Simulation summary

crystal & space group & system & functional & enthalpy of formation [eV atom⁻¹] & observed \\
\hline
KSrBiHfO$_{6}$ & #216 & - & r2SCAN & -2.4 & - \\
antiperovskite Y$_{3}$SnC & - & - & r2SCAN & -0.8 & - \\
Pd8TcSe15 & P1 & - & r2SCAN+rVV10 & -0.2 & - \\
YAgSi & P-62m & - & r2SCAN & -0.6 & - \\
NiPdTe & #129 & - & r2SCAN & -0.2 & - \\
Y16Mo15O46(SO2) & P1 & - & r2SCAN+U & -2.9 & - \\
Ge$_{64}$F & #215 & no spin & r2SCAN & 0.0 & - \\
Ti$_{3}$ReRh$_{2}$ & #164 & - & r2SCAN & -0.7 & - \\
PbMgI$_{4}$ & #10 & - & r2SCAN+rVV10 & -1.0 & - \\
Sr$_{7}$Mg$_{16}$NiP$_{16}$ & #8 & - & r2SCANh & -1.1 & - \\
Mg$_{4}$Ag$_{3}$Tl & #123 & - & r2SCAN & -0.2 & - \\
Ba$_{7}$SrTa$_{32}$O$_{88}$ & #149 & - & r2SCAN & -3.2 & - \\
Gd2Hg & Pnma & - & r2SCAN+rVV10 & -0.4 & - \\
Bi16SnO19(SO3)7 & P1 & - & HSE06 & -1.2 & - \\
Ba$_{7}$TiW$_{8}$O$_{32}$ & #1 & - & B3LYP & -2.8 & - \\
Ca$_{3}$Co$_{16}$SnO$_{32}$ & #160 & - & r2SCAN+U & -1.4 & - \\
orthorhombic CaTiO3 & Pnma & no spin & r2SCAN & -3.4 & CaTiO3 (Pnma): formation enthalpy = -1660.6 kJ/mol (298 K) \\
LiSnTe$_{2}$ & #15 & - & r2SCAN & -0.6 & - \\
modified spinel Co$_{2}$SiO$_{4}$ & - & - & HSE06 & -2.1 & Co2SiO4 (Pnma): formation enthalpy = -353 kcal/mol (single crystal, 298 K) \\
V$_{3}$AsN & #63 & - & PBEsol & -0.9 & - \\
NdBiAl2O6 & R3 & - & HSE06 & -2.7 & - \\
ScAs & #194 & no spin & r2SCAN & -1.5 & ScAs (Fm-3m): formation enthalpy = -268 kJ/mol (298 K) \\
half-Heusler HoNiBi & - & - & r2SCANh & -0.8 & - \\
Ba$_{2}$AlCr$_{2}$F$_{11}$ & #145 & - & r2SCAN+U & -3.6 & - \\
Zr$_{4}$SiAs & #26 & - & r2SCAN & -0.9 & - \\
NdMn2Ge2 & I4/mmm & - & r2SCAN & -0.6 & - \\
Rb2AgPS4 & P-1 & - & r2SCAN & -0.9 & - \\
InAsTe$_{3}$ & #11 & - & r2SCAN+rVV10 & -0.2 & - \\
YFe4Ge2 & P42/mnm & - & r2SCAN & -0.3 & - \\
Ba$_{2}$La$_{2}$Se$_{5}$ & #64 & - & r2SCAN & -2.4 & - \\
OsSn & #198 & - & r2SCAN & 0.5 & - \\
In$_{2}$AlN$_{3}$ & #36 & - & r2SCAN & -0.6 & - \\